With HSE06, we obtain for the (100) surface of barium gallium aluminum telluride BaGaAlTe4 (P4/nbm, no. 125) (slab thickness = 4.2 Å) an E_vac − E_VBM of 5.8 eV.
With r²SCAN, we obtain for a neutral Sb vacancy (4-fold site) in CaNiSb2 (P4/nmm) (32-atom cell) an average outward displacement of the defect's nearest neighbors of -0.411 Å and a max. displacement of host atoms of 0.420 Å.
Calculations on a two-dimensional crystal of manganese cobalt oxide MnCoO4 (C2/m, no. 12) (thickness of 3 layers) with HISS (remark: doubtful: this k-mesh is coarse for a metal) yield an E_vac − E_VBM of 10.1 eV.
With MACE-MPA-0 (machine-learned potential), we obtain for intermetallic SrNiAl2 (R-3m, no. 166) a bulk modulus K of 60 GPa.
With MS-PBEl, we obtain for the calcium zinc cadmium silicide Ca8ZnCd3Si4 (Pm-3m, no. 221) (remark: doubtful: it includes the strain energy of another functional's geometry) an enthalpy of mixing ΔH_mix from the Fm-3m end members Ca2ZnSi and Ca2CdSi of 0.514 meV/atom.
With LDA, we obtain for a neutral P vacancy (site 3 of 3) in Mg5P8 (C2/m) (26-atom cell, P-rich) (remark: doubtful: it includes the strain energy of another functional's geometry) a formation energy E_f of 1.5 eV.
Calculations on the Cl_B defect (9-fold site) in titanium boride Ti3B4 (C2/m, no. 12) (sublattice concentration 1/20) with HSE06 yield a DOS near EF (about ±0.4 eV) of 0.237 states/eV per atom.
With MS-B86bl, we obtain for Sn substituting for Ge (3-fold site) in Ca3Pt2Rh2Ge4 (C2/m) (1 in 12) a DOS near EF (about ±0.4 eV) of 0.392 states/eV per atom.
With HSE06, we obtain for Al substituting for Fe in ZrFeCo4 (F-43m) (1 in 4) a DOS near EF (about ±0.4 eV) of 0.402 states/eV per atom, a spin polarization near the Fermi level of -22.78 %, a net spin magnetisation per cell of 33.32 μB and a maximum site-projected spin moment of 3.366 μB.
Calculations on intermetallic Ba2Ag3PdZn4 (C222, no. 21) with PBEsol yield a bulk modulus K of 58 GPa.
Calculations on the (10-10) surface of Y4AuCu2Zn (R-3m) (5.7 Å film) with r²SCAN yield a mean distance to the closest neighbouring atom of 2.803 Å, a film thickness t from the outermost nuclear positions of 4.168 Å and a shortest nearest-neighbor distance of 2.704 Å.
With r²SCAN+SOC, we obtain for the Bi_Sn defect (site 3 of 5) in SiSn (C2, no. 5) (sublattice concentration 1/15) a calculated HOMO-LUMO gap of 0.000 eV.